Be3MnCoZn3 in P-4m2 / SevenNet-l3i5 (machine-learned potential) / V/N 11.3 A^3/atom